DFT results

When the neutral V_{O} defect in Ba2CuScO4 [P4/mmm, tetragonal] (O-rich growth conditions) is calculated with r2SCAN, the E_f is 4.94 eV.

We ran PBEsol on ZrNb5C5 [C2/m, monoclinic] and found that its bulk elastic modulus is 267 GPa.

When the (213) surface of Cu2Au5In [I4/mmm] is calculated with r2SCAN, the E_surf is 0.95 J/m^2.

When BiIn3Te2 [P3m1, trigonal] is calculated with r²SCAN+rVV10, the elastic shear modulus is 14 GPa and the Young's modulus is 35 GPa.

When the (0001) surface plane of tricopper arsenide (Cu3As) [P6_3/mmc, hexagonal] is calculated with r2SCAN, the E_surf is 0.86 J/m^2.

When CoRh3Al10 [P63/mmc] is calculated with r2SCAN, the elastic shear modulus is 91 GPa and the Young's modulus is 226 GPa.

We ran r2SCAN on Ti63Bi [Fmm2, orthorhombic] and found that its density is 4.81 g/cm3, its ΔE vs. competing phases is 30 meV per atom, its cohesive energy is 4.63 eV/atom and its N(EF) is 0.87 per eV per atom.

We ran r2SCAN on the (211) Tl2Ti2O7 surface [Fd-3m, cubic] and found that its valence band maximum below the vacuum level is 6.60 eV.

When Ge4SeS3 [P-1, triclinic] is calculated with r²SCAN+rVV10, the formation enthalpy is -0.26 eV/atom.

When the (10-2) K6Ti2O7 surface [P2_1/c, monoclinic] is calculated with r2SCAN, the valence band maximum below the vacuum level is 3.92 eV.

When Hg8Cd23OsTe32 [P222, orthorhombic] is calculated with r²SCAN+rVV10, the magnetic moment per atom is 0.00 Bohr magnetons per atom.

When the H_{i} defect in KSr4(BO3)3 [Ama2, orthorhombic] is calculated with derived from HSE06, and from the study of a defect (r²SCAN, against HSE06's band edges), the formation energy of H⁺ with the Fermi level at the H donor level is 1.75 eV.